{"compound": "tetragonal RuNiCuAl", "space_group": "P4mm, #99", "method": "PBE", "mean density of states in a window of roughly ±0.2 eV centred on EF [states/eV per atom]": 1.003}
{"compound": "hexagonal SrHfO3", "space_group": "P63/mmc, #194", "system": "on the lattice of SrTiO3", "method": "PBEsol", "CBM effective mass [m0]": 0.48}